DFT results

formula	space group	system	theory	remark	surface formation energy [J m-2]
BaAu$_2$Sn	No. 166	(10-10) facet, t$_{film}$ = 8.2 Å	r2SCAN+SOC	doubtful: it includes the strain energy of another functional's geometry	0.6